Calculated properties

When the Ba2Cu3O5 (100) surface (space group Cmmm, no. 65) (slab thickness = 5.9 Å) is calculated with optPBE-vdW, the vacuum work function is 3.8 eV.